{"formula": "Mo1 Nb2 Ru1", "sg": "Fm-3m", "xc": "HSE06", "lowest optical phonon at the zone centre (negative if imaginary) [cm⁻¹]": 200.9}
{"formula": "Li1 Sc1 Se2", "sg": "P-3m1", "case": "at the lattice parameters of LiScS2", "xc": "r2SCAN0", "calculated smallest direct gap [eV]": 3.618}
{"formula": "Mo1 O6 Ti1 V2", "sg": "R3", "case": "ε_biax = +2.4% in the (11-20) plane, all other strains zero", "xc": "PET-OMat-S (machine-learned potential)", "lowest optical phonon at the zone centre (negative if imaginary) [cm⁻¹]": 177.3}
{"formula": "C1 N2 Si1", "sg": "Pmn21", "xc": "r2SCAN+D3(BJ)", "hole mass (harmonic mean over directions) [m_e]": 0.583, "highest zone-centre vibration of the computed cell [cm⁻¹]": 1198, "energy of mixing from CN and SiN in the Pnnm structure [meV/atom]": 249.0}
{"formula": "Hf2WN3", "sg": "Immm", "case": "on the lattice of Hf2CrN3", "xc": "PET-OMat-S (machine-learned potential)", "lowest optical phonon at the zone centre (negative if imaginary) [cm⁻¹]": -156.6}
{"formula": "Sn3Ge6Si", "sg": "R3m", "xc": "r2SCAN+rVV10", "density of states within about 0.2 eV of the Fermi level [states/eV per atom]": 0.032}
{"formula": "Ag1 O3 Se1", "sg": "P21/m", "case": "+3% isotropic strain within the (001) plane", "xc": "PBEsol", "lowest optical phonon at the zone centre (negative if imaginary) [cm⁻¹]": -176.2}
{"formula": "Al1 Hf2 In1", "sg": "I-4m2", "xc": "PBEsol", "lowest optical phonon at the zone centre (negative if imaginary) [cm⁻¹]": 100.4, "resistivity from phonons at 300 K (in the basal plane) [μΩ cm]": 34.65, "resistivity from phonons at 300 K (along c) [μΩ cm]": 21.61, "electron-phonon coupling constant λ": 0.187, "electrons' mean free path at 300 K [nm]": 10.93}
{"formula": "In4 S1 Se5", "sg": "Cm", "case": "uniaxially strained by -2.4% along [010]", "xc": "SOGGA11", "calculated band gap [eV]": 0.99}
{"formula": "In4 La1 Y1", "sg": "F-43m", "xc": "PET-MAD-S 1.6 (machine-learned potential)", "bulk modulus [GPa]": 62}
{"formula": "Na1 O2 Ta1", "sg": "P63/mmc", "xc": "r2SCAN", "density [g/cm³]": 9.048, "mean distance to the nearest neighbour [Å]": 2.189, "lattice constant a [Å]": 2.941, "lattice constant c [Å]": 11.56, "mean distance from the Na site to its 6 nearest neighbours [Å]": 2.317}
{"formula": "RuPdP", "sg": "F-43m", "xc": "SevenNet-l3i5 (machine-learned potential)", "shear modulus (Hill average) [GPa]": 43.22, "Young's modulus (Hill average) [GPa]": 122.4, "elastic constant C11 [GPa]": 352.4, "elastic constant C12 [GPa]": 187.1, "elastic constant C44 [GPa]": 27.12, "Poisson's ratio (Hill average)": 0.416}
{"formula": "Lu2ScZrP4", "sg": "P2/m", "xc": "OFR2", "density of states within about 0.2 eV of the Fermi level [states/eV per atom]": 0.216}
{"formula": "Al3 Ni2 V1", "sg": "P4/mmm", "xc": "PET-OMat-S (machine-learned potential)", "volume [Å³/atom]": 12.8}
{"formula": "K1 Li1 O2 Tl2", "sg": "Cm", "xc": "r2SCAN+D3(BJ)-ATM", "formation energy [eV/atom]": -1.14}
{"formula": "PbCd3Se3S", "sg": "Cm", "xc": "LAK", "remark": "doubtful: it includes the strain energy of another functional's geometry", "formation energy [eV/atom]": -0.75}